DFT results

[Boltzmann transport at a constant relaxation time (r²SCAN's bands fitted to HSE06's, with spin-orbit coupling)] HfSeTe (space group P2/m), temperature: 300, bands: hse06, doping: 20: maximum p-type power factor at room temperature (τ = 10 fs) = 6.0 μW/(cm K²), maximum p-type power factor along the best axis at room temperature (τ = 10 fs) = 14.1 μW/(cm K²), ratio of the maximum p-type power factor along the best axis to the worst-axis power factor at the same carrier concentration and 300 K = 421.4
[DFT-r2SCAN] cubic antiperovskite Ca3GeO (space group Pm-3m), temperature: 300, doping: 18: maximum p-type power factor at room temperature (τ = 10 fs) = 7.0 μW/(cm K²), maximum p-type power factor along the best axis at room temperature (τ = 10 fs) = 7.0 μW/(cm K²)